Computed values

Ni5CaAs3 (Cmcm) by r²SCAN → states at the Fermi level 0.48 per eV per atom